First-principles data

Within HSE06 on r²SCAN geometries, an In atom (bonded to 5 O; 2.98 Å from the defect) at interstitial H (charge +1; as a hydroxyl; nearest metals Zn at 2.5 Å, In at 2.6 Å, Zn at 2.6 Å, Zn at 2.6 Å and In at 3.0 Å) in amorphous In-Zn oxide (In:Zn = 1:2) (remark: such values missed their lab check, which had only other elements; a learned potential made the glass; includes a lasting rearrangement of the glass) is found to have a quadrupole coupling C_Q of ¹¹⁵In of 169 MHz.
Within r²SCAN ΔSCF on r²SCAN+rVV10 geometries, a surface Hf atom (bonded to 4 O, and to N of the adsorbate; 0.7 Å below the adsorbate-free surface's top heavy atom) beside intact adsorbed SiMe2(NMe2)2 on bare (001) surface of monoclinic HfO$_{2}$ (coverage 0.95 × 10¹⁴ cm⁻²) (remark: its lab check passed, but had no case like this; the surface is metastable, as it has a lower form; its calibration, in a metal, may not carry over; a bond of the surface opens; less sure for a transition metal in a compound) is found to have a core-level Hf 4f7/2 binding energy (from the vacuum level of the adsorbate-free surface, calibrated to one measured line) of 22.25 eV.
Within r²SCAN+rVV10, the band of the Si-O stretch of OH bonded to Si (mixed with the motion of the slab's own bonds; bend of OH bonded to Ge; 6 modes per cell) at the reacting site before the step Ge-O-H* + HfCl4 → Ge-O-HfCl3* + HCl (earlier: GeCl4 binds at O-H and loses Cl as HCl, then H2O replaces the grafted group's Cl with OH, releasing HCl (three times)) on (101) surface of α-cristobalite SiO$_{2}$ with 4.9 Q³ silanols/nm² (supercell cross-section 1.6 nm²) (remark: such values missed their lab check in r2SCAN+rVV10) is found to have a harmonic wavenumber (intensity-weighted mean) of 921 cm-1 and a harmonic wavenumber with D in place of H of 888 cm-1.
B replacing Si next to P replacing Si in hafnium silicate (HfSiO$_{4}$) in I4$_{1}$/amd (charge 0, Cs symmetry, local vibrational mode: the highest of 6) was studied in DFT (r2SCAN) (remark: may lie within the host's longitudinal optical band), where its share of the mode's kinetic energy (on the defect's P) equals 0.31, its share of the mode's kinetic energy (on an O 1.54 Å from the defect's P, the highest in share of 4 such) equals 0.15, its share of the mode's kinetic energy (on an O 1.54 Å from the defect's P, the 2nd highest in share of 4 such) equals 0.12, its share of the mode's kinetic energy (on an O 1.54 Å from the defect's P, the 3rd highest in share of 4 such) equals 0.10, its share of the mode's kinetic energy (on an O 1.54 Å from the defect's P, the 4th highest in share of 4 such) equals 0.10 and its angle of the motion from the c axis (for the defect's P) equals 3 degrees.